Within HSE, Ta$_\text{Ca}$ in Sr$_{2}$CaAu$_{2}$ in P4/mbm (1 in 6) (remark: doubtful: it includes the strain energy of another functional's geometry) is found to have a substitutional energy of 3.69 eV. S$_\text{N}$ in delta′-Ti$_{2}$N (1 in 10) was studied in PET-MAD-S 1.6 (machine-learned potential), where its substitutional energy equals 2.56 eV. Within DFT-LDA, Br$_\text{Se}$ (6-fold site) in Sb$_{10}$Se$_{3}$ in R-3m (1 in 12) (remark: doubtful: it includes the strain energy of another functional's geometry) is found to have a substitutional energy of -0.12 eV. Within AM05, Sn substituting for Pd (11-fold site) in Pd2Ge in P31m (1 in 18) (remark: doubtful: it includes the strain energy of another functional's geometry) is found to have a substitutional energy of 1.31 eV. Within r2SCAN+D3(BJ)-ATM+SOC, Sb$_\text{Se}$ (next to 3 Sn) in SnPtS$_{3}$Se in Cm (1 in 6) (remark: doubtful: it includes the strain energy of another functional's geometry) is found to have a substitutional energy of 2.02 eV. Within MACE-MPA-0+D3(BJ) (machine-learned potential), Sn substituting for Hg in HgTe in F-43m (1 in 16) is found to have a substitutional energy of 0.56 eV. Br$_\text{B}$ in CrB-type NiB (1 in 12) was studied in optB88-vdW (remark: doubtful: it includes the strain energy of another functional's geometry), where its substitutional energy equals 6.00 eV. Within r²SCAN, Fe$_\text{Ni}$ in TiCoNi$_{2}$ in P4/mmm (1 in 16) is found to have a substitutional energy of 0.52 eV.